{"formula": "lanthanum platinum aluminum boride La3Pt9AlB2", "sg": "P-3m1", "xc": "HSE06", "density of states within about 0.4 eV of the Fermi energy [states/eV per atom]": 0.237}